tungsten molybdenum germanide WMoGe in #160 by r²SCAN -> K_0 198 GPa
Ag-Cu-Al compound AgCuAl2 in #123 by PET-OMat-S (machine-learned potential) -> K_0 92 GPa